Calculated properties

GGA-PBEsol run on Ac2S2Te [P-3m1] finished: V/N = 32.1 Å³/atom
PBEsol+DMFT run on Mn6Al5Ge [Cmmm] finished: largest screened d-shell local moment in the paramagnetic phase = 1.997 Bohr magnetons, largest unscreened (instantaneous) d-shell local moment = 2.595 Bohr magnetons